OH-terminated m-HfO2(-111) (terminal OH: 2.3 nm⁻², bridging OH: 2.3 nm⁻²), Cl atom (bonded to Ta; Cl-Ta 2.33 Å) of intact adsorbed TaCl5, adsorbed at an areal density of 0.76/nm² / PBEsol ΔSCF on r²SCAN+rVV10 geometries (remark: its lab check passed, but had no case like this; a bond of the surface opens) / Cl 2p3/2 core-level binding energy (CLBE, from the surface's pre-adsorption vacuum level, aligned to one measured peak): 203.63 eV
Ru(0001), with a quarter layer of O in hcp hollows (2×2), Cl atom (in ClGa; bonded to Ga) of reacted GaCl3 (split into ClGa (on Ru) and 2 × Cl (on Ru)), coverage 0.99 per nm² / PBEsol ΔSCF on r²SCAN+rVV10 geometries (remark: its lab check passed, but had no case like this; other products may be lower) / EB(Cl 2p3/2) (EF = 0, calibrated to one experimental line): 198.49 eV